Calculated properties

Formula & Case & Method & Remark & Result \\
\hline
amorphous In-Ga oxide (In:Ga = 1:5) & In atom (with a share of the trapped electrons; neighbours O at 2.11, 2.12 and 2.13 Å; nearest metal Ga at 2.62 Å; 5.15 Å from the defect) at an O vacancy holding one H (charge -1; as H on metal; the missing O was bonded to 3 Ga; nearest metals Ga at 1.8 Å, Ga at 1.8 Å, Ga at 2.6 Å, Ga at 3.4 Å and Ga at 3.5 Å) & LAK ΔSCF on r²SCAN geometries & not checked against measurements; a learned potential made the glass; metals trap two of the electrons, and in HSE06 such forms are almost never as stable as charge +1; includes a lasting rearrangement of the glass; without the cell's charged background, about 0.2 eV higher per unit of positive charge & In 3d core-level binding energy shift relative to the In average in the defect-free film -0.14 eV \\
Zr at the Σ13 (510)[001] symmetric tilt grain boundary in bcc Mo & one solute atom per 0.76 nm² & PBEsol & only its sign in r2SCAN was checked against measurements & change in ideal work of separation per segregant atom, Rice-Wang thermodynamic model, segregant at its most favourable site on either fracture surface (negative if embrittling) -0.06 eV \\